* bismuth sesquioxide (Iba2): r²SCAN+rVV10 shear elastic modulus 28 GPa, modulus of elasticity in tension 67 GPa [lab value: Bi2O3 (β (tetragonal)): Young's modulus = 90 GPa (490 nm film on fused quartz, (021) oriented, nanoindentation)]
* TaRh6B3 (P63mc): r²SCAN calculated bandgap energy 0.00 eV